DFT results

Cs2TaNiS4 [Fddd, no. 70] by r²SCAN+rVV10 -> quadrupole coupling size (Ni) 68.3 MHz, highest NQR line (Ni) 34.3 MHz, field gradient Vzz (Ta) -20.9 ×10²¹ V/m², field gradient's asymmetry (Ta) 0.74, quadrupole coupling size (Ta) 1604 MHz, highest NQR line (Ta) 324 MHz
CaCoP4O12 [C2/c, no. 15] by r²SCAN+U -> quadrupole coupling size (Co) 93.1 MHz, highest NQR line (Co) 18.9 MHz
Y5In2Ga [Pbam, no. 55] by DFT-r2SCAN -> quadrupole coupling size (Ga) 21.8 MHz, highest NQR line (Ga) 11.4 MHz
MgIrNbO6 [P4_2nm, no. 102] by DFT-r2SCAN -> quadrupole coupling size (Nb) 54.3 MHz, highest NQR line (Nb) 8.85 MHz